Computed values

Calculations on the aqueous cleavage of the Si-O bond of SiH3-OSiH3 (a cluster model of hydrogen silsesquioxane) by water (helped by H3PO4) (3 further explicit waters, etchant at 1 mol/L, direct path with no adduct) with PBE0-D3(BJ)/SMD//B3LYP-D4 (remark: this method missed its lab check) yield a Gibbs energy barrier at 25 °C (largest rise from the reactants or any minimum reached first) of 70.1 kJ/mol and a log10 of the Eyring rate per bond in s⁻¹ (25 °C, 1 mol/L of etchant) of 0.5.
With PBEsol, we obtain for the yttrium rhodium silicide Y4Rh9Si5 (R-3m) (geometry optimized at the r²SCAN level) a mean Fermi velocity of 4.32 ×10⁵ m/s.
Calculations on the reaction [C3H4F3S]* + MoCl5 → Cl* + [C3H4F3S]MoCl4 at a full inhibitor layer of CF3C2H4SH (bound by CF3C2H4SH + NH2* → C3H4SF3* + NH3; 3.4 per nm²) on a-Si3N4 surface bearing 4.3 NH2 groups and 4.3 NH groups per nm² (cell footprint 1.16 nm², gas pressure set to 10 Pa) with transition-state theory on rev-vdW-DF2//r²SCAN+rVV10 (remark: not checked against measurements; an unconfirmed saddle; its edge-sharing tetrahedra may be unusually reactive; one patch of a glass that a learned potential made; the slab has a lower form; with estimated vibrations) yield a Arrhenius activation energy of the reaction from the adsorbed state (400 °C) of 1.29 eV, a log10 of the rate constant of the reaction from the adsorbed state in s⁻¹ (400 °C) of 1.0, a log10 of the reverse rate constant in s⁻¹ (400 °C) of -0.8 and a log10 of the reaction probability per collision (400 °C) of -12.7.
With r²SCAN, we obtain for slip by 1/2[1-10] on (111) in AlAs (F-43m) (in the shuffle set) (remark: not checked against measurements) a unstable stacking fault energy (relaxed only along the normal) of 1260 mJ/m², a fraction of the slip at the energy's maximum (relaxed only along the normal) of 0.5 and a greatest restoring stress (relaxed only along the normal) of 10.50 GPa.